Computed values

Au2 Ba2 In1 in Immm
functional: DFT (PBEsol)
volume: 29.3 Å³/atom

O4 Sn1 Zr1 in P-4m2, (1+1) SL
functional: QSGW
calculated band gap: 4.26 eV